Calculated properties

At the HSE06 with spin-orbit coupling where it matters, averaged at 300 K, over all directions level, Cd4BeS5 (I-4) shows a direction-averaged hole mass from HSE06 of 1.05 m0.

According to HSE06 with spin-orbit coupling where it matters, averaged at 300 K, over all directions, SrPo (Fm-3m) has a direction-averaged hole mass from HSE06 of 0.38 m0.

At the HSE06 with spin-orbit coupling where it matters, averaged at 300 K, over all directions level, Ag2BeSnTe4 (I-4, No. 82) (carriers: holes) shows a direction-averaged hole mass from HSE06 of 0.48 m0.

At the HSE06 with spin-orbit coupling where it matters, averaged at 300 K, over all directions level, BaZnAsF (P4/nmm, No. 129) shows a direction-averaged hole mass from HSE06 of 0.55 m0.

According to HSE06 with spin-orbit coupling where it matters, averaged at 300 K, over all directions, AgGaTe2 (I-42d, No. 122) has a direction-averaged hole mass from HSE06 of 0.37 m0.

At the HSE06 with spin-orbit coupling where it matters, averaged at 300 K, over all directions level, sulvanite-type Cu3VTe4 (P-43m, No. 215) shows a direction-averaged hole mass from HSE06 of 0.47 m0.

According to HSE06 with spin-orbit coupling where it matters, averaged at 300 K, over all directions, ordered In0.25Ga0.75N (Pmn21, No. 31) has a direction-averaged hole mass from HSE06 of 1.28 m0.

At the HSE06 with spin-orbit coupling where it matters, averaged at 300 K, over all directions level, Ag2HgSiSe4 (I-42m, No. 121) shows a direction-averaged hole mass from HSE06 of 0.88 m0.